r²SCAN gives the neutral La vacancy (V_La) in cubic Laves phase Mg2La (24-atom cell) an average outward displacement of the defect's nearest neighbors of 0.005 angstrom and a maximum host-atom displacement of 0.057 angstrom.